* Ba3LaSn2O9 (P-3m1): HSE06 density of states within about 0.4 eV of the Fermi energy 0.621 states/eV per atom
* VRu3Si2 (P4/mmm), neutral Ru(Si) center, calculated in a cell of 24 atoms: PBEsol density of states within about 0.4 eV of the Fermi energy 0.664 states/eV per atom, spin polarization around the Fermi energy 2.34 %, total magnetic moment per cell 0.609 Bohr magnetons, largest on-site spin moment 0.145 Bohr magnetons
* Al4Se3S2 (C2/m): r2SCAN density of states within about 0.4 eV of the Fermi energy 0.209 states/eV per atom
* LaYSeS (R3m): PBEsol density of states within about 0.4 eV of the Fermi energy 0.459 states/eV per atom
* Hf4NbCN4 (R3m), neutral N vacancy (site 2 of 4), 30-atom cell: HSEsol density of states within about 0.4 eV of the Fermi energy 0.271 states/eV per atom
* MnZnGa2 (P4/mmm): mBEEF density of states within about 0.4 eV of the Fermi energy 0.265 states/eV per atom, largest on-site spin moment 3.619 Bohr magnetons
* GeSbTe3, As(Ge) center in a sheet, doped with 14.3% arsenic: HISS density of states within about 0.4 eV of the Fermi energy 0.409 states/eV per atom
* TaSi2 (P3_212), Pb(Si) center, 1 out of 18: MN15-L density of states within about 0.4 eV of the Fermi energy 0.278 states/eV per atom
* TiW2NbSe8 (P-6m2), neutral Ti-on-W antisite, 36-atom cell: LDA density of states within about 0.4 eV of the Fermi energy 0.516 states/eV per atom
* Sc4AuAg2In (R-3m): HSE06 density of states within about 0.4 eV of the Fermi energy 0.532 states/eV per atom
* Ca2RhGeSn (C2/m), neutral V(Ge) center, calculated in a cell of 30 atoms: HISS density of states within about 0.4 eV of the Fermi energy 0.369 states/eV per atom
* CaMg2Rh (Pnma), neutral V(Ca) center, calculated in a cell of 32 atoms: SCAN+rVV10 density of states within about 0.4 eV of the Fermi energy 0.432 states/eV per atom